When W substituting for Nb in Ta2NbC3 (P-3m1) (1 in 4) is calculated with r2SCAN+rVV10+SOC, the density of electronic states g(E) within roughly 0.4 eV on either side of the Fermi level is 0.308 states/eV per atom. We ran r²SCAN on the neutral vacancy in α-Ti (36-site supercell) and found that its density of electronic states g(E) within roughly 0.4 eV on either side of the Fermi level is 1.112 states/eV per atom. When orthorhombic NiCoB2 (Amm2, no. 38) is calculated with PBE, the density of electronic states g(E) within roughly 0.4 eV on either side of the Fermi level is 0.475 states/eV per atom. When chlorine on the phosphorus site in rhombohedral In2TeP (R-3m, no. 166) (1 in every 7 substituted) is calculated with LDA, the density of electronic states g(E) within roughly 0.4 eV on either side of the Fermi level is 0.258 states/eV per atom. When cubic CdAuLi2 (Fm-3m, no. 225) is calculated with r²SCAN, the density of electronic states g(E) within roughly 0.4 eV on either side of the Fermi level is 0.283 states/eV per atom. When Ge3Si2C (Imm2) is calculated with PBE, the density of electronic states g(E) within roughly 0.4 eV on either side of the Fermi level is 0.125 states/eV per atom. We ran PBEsol on trigonal Al3Ni2Sc (P-3m1, no. 164) and found that its density of electronic states g(E) within roughly 0.4 eV on either side of the Fermi level is 0.488 states/eV per atom, its G_Hill is 45.58 GPa, its aggregate Young's modulus Y (VRH) is 121.5 GPa, its largest normal-mode wavenumber at the simulation cell's Brillouin-zone center is 368.3 cm-1, its unscreened plasma energy averaged over polarisation directions is 4.870 eV and its ħω_p,ab is 4.824 eV. We ran WC on orthorhombic RhIrO4 (Cmmm, no. 65) and found that its density of electronic states g(E) within roughly 0.4 eV on either side of the Fermi level is 0.513 states/eV per atom. When a neutral Al vacancy in Ga3AlN2As2 (Cmm2) (32-atom cell) is calculated with PBEsol, the density of electronic states g(E) within roughly 0.4 eV on either side of the Fermi level is 0.218 states/eV per atom. When trigonal Nb2TaZrN4 (P3m1, no. 156) is calculated with r²SCAN, the density of electronic states g(E) within roughly 0.4 eV on either side of the Fermi level is 0.242 states/eV per atom. When trigonal AuCuSn2 (P-3m1, no. 164) is calculated with PBEsol, the density of electronic states g(E) within roughly 0.4 eV on either side of the Fermi level is 0.379 states/eV per atom. When bromine on the selenium site in rhombohedral SnLiTeSe (R3m, no. 160) (25% Br doping) is calculated with PBE, the density of electronic states g(E) within roughly 0.4 eV on either side of the Fermi level is 0.353 states/eV per atom.